Computed values

We ran LAK on r2SCAN geometries on a Ga atom (bonded to 4 O; 3.09 Å from the defect) at interstitial H (charge -1; as H on metal; nearest metals Ga at 1.7 Å, Zn at 1.8 Å, Ga at 3.1 Å, In at 3.4 Å and In at 3.5 Å) in amorphous InGaZnO₄ with a low mass density of 4.75 g cm⁻³ (remark: such values missed their lab check; a learned potential made the glass; usually not the lowest form at this charge) and found that its ⁷¹Ga quadrupolar coupling constant C_Q is 21.2 MHz.